formula & space group & method & net moment [μB/atom] \\
\hline
cubic Cr$_2$Ir & No. 227 & r²SCAN & 0.00 \\
monoclinic Pu$_2$HCl$_3$ & No. 12 & r²SCAN & 2.00 \\
CaMnCuGe2 & I-4m2 & r²SCAN & 0.00 \\
Ra2CrF6 & Cmce & r2SCAN+U & 0.44 \\
Fe6Pd12Au & R-3 & r²SCAN & 1.23 \\
triclinic C$_{15}$H$_{17}$Br$_2$FeN$_2$O$_3$ & No. 2 & r2SCAN+rVV10 & 0.00 \\
HgMn5Br12 & C2/m & r2SCAN+U+rVV10 & 0.28 \\
NiPd2Pt5 & I4/mmm & r²SCAN & 0.28 \\
trigonal KScPuBr$_6$ & No. 163 & r2SCAN+U & 0.67 \\
cubic Ni$_5$AlSe$_8$ & No. 216 & r²SCAN & 0.21 \\
KCeTeBr2 & Cmcm & r2SCAN+rVV10 & 0.00 \\
monoclinic KSr(CO$_3$)$_2$ & No. 15 & r²SCAN & 0.10 \\
tetragonal ordered Cs$_{0.5}$Rb$_{0.5}$EuBi & No. 99 & r2SCAN+rVV10 & 2.33 \\
orthorhombic VNiPd & No. 47 & r²SCAN & 0.00 \\
hexagonal FeNi$_6$Rh & No. 187 & r²SCAN & 1.09 \\
Li2BaIrBr8 & P2/m & r2SCAN+rVV10 & 0.00 \\
monoclinic CoNi$_2$Pt & No. 8 & r²SCAN & 0.94 \\
tetragonal BaIrB & No. 129 & r2SCAN+rVV10 & 0.00 \\
Na3Sc3USe8 & R-3m & r2SCAN+rVV10 & 0.00 \\
cubic Mn$_7$FeO$_{10}$Cl$_3$ & No. 225 & r2SCAN+U & 0.90 \\
trigonal Gd$_2$CuGa$_3$ & No. 156 & r²SCAN & 0.00 \\
HgOsBr6 & C2/c & r2SCAN+rVV10 & 0.00 \\
HfTi2Mo & P4/mmm & r²SCAN & 0.00 \\
tetragonal WMo$_2$O$_6$ & No. 136 & r2SCAN+U & 0.00 \\